First-principles data

phonons alone in PBEsol, with the spins held in order, at 300 K predicts that niobium manganese boride (NbMn2B4) (No. 71) has a ρph(300 K) of 12.13 μΩ cm and an electron MFP for e-ph scattering ℓe-ph(300 K) of 14.1 nm.
phonons alone in PBEsol, with the spins held in order, at 300 K gives CaCu5-type YFe5 (P6/mmm) (remark: relaxed again to a volume 10% smaller than its try's) a ρph(300 K) of 17.25 μΩ cm and an electron MFP for e-ph scattering ℓe-ph(300 K) of 6.3 nm.
phonons alone in PBEsol, with the spins held in order, at 300 K predicts that full-Heusler Co2VSn has a ρph(300 K) of 115.19 μΩ cm and an electron MFP for e-ph scattering ℓe-ph(300 K) of 1.4 nm.
In experiments on Mn3B4 (Immm), the resistivity is 62 μΩ cm (293 K). phonons alone in PBEsol, with the spins held in order, at 300 K predicts that Mn3B4 (Immm) has a ρph(300 K) of 33.83 μΩ cm and an electron MFP for e-ph scattering ℓe-ph(300 K) of 3.2 nm.